When the reaction [C4H7O]* + Ru(dmbd)(CO)3 → [C4H7O]Ru(dmbd)(CO)2* + CO (Ru(dmbd)(CO)3 = tricarbonyl(2,3-dimethylbutadiene)ruthenium) at a full inhibitor layer of butanal (bound by butanal → C4H7O* + ½ H2; 3.8 per nm²), less one molecule per cell, on bare Ru(0001) surface (1.57 nm² cell) is calculated with rev-vdW-DF2//r2SCAN+rVV10 (remark: not checked against measurements), the reaction energy between isolated reactants and isolated products is -0.54 eV.
We ran optB88-vdW//r2SCAN+rVV10 on the reaction [CHO2]* + Ru(EtCp)2 → EtCp* + [CHO2]Ru(EtCp) (Ru(EtCp)2 = bis(ethylcyclopentadienyl)ruthenium) at a full inhibitor layer of HCOOH (bound by HCOOH + OH* → CHO2* + H2O; 4.1 per nm²), less one molecule per cell, on a-SiO<sub>2</sub> slab with 4.1 surface OH per nm² (1.45 nm² cell) (remark: not checked against measurements; one patch of a glass that a learned potential made; the slab has a lower form) and found that its reaction energy to the adsorbed products, relative to the separated reactants is 0.97 eV.
When the reaction Mo((CH3)3CN)2(N(CH3)2)2* + O* → Mo(CH3C(CH2)(CH3)N)((CH3)3CN)(N(CH3)2)2* + OH* on Mo(111) is calculated with optB88-vdW//rev-vdW-DF2 (remark: this method puts whole depositions too far uphill), the Δ<sub>r</sub>E for separately adsorbed species is 0.33 eV.
When H abstraction from CH<sub>3</sub>OH* by Me-amd* yielding CH<sub>3</sub>O* and HMe-amd* on the (111) surface of rhodium (HMe-amd: N,N'-dimethylacetamidine, Me-amd: N,N'-dimethylacetamidinate) is calculated with rev-vdW-DF2 (remark: not checked against measurements), the Δ<sub>r</sub>E for separately adsorbed species is -0.15 eV.
We ran RPBE//rev-vdW-DF2 on the conversion of adsorbed CH<sub>3</sub> and adsorbed oxygen into adsorbed CH<sub>2</sub> and adsorbed OH on W(110) (remark: not checked against measurements) and found that its Δ<sub>r</sub>E for separately adsorbed species is 0.90 eV.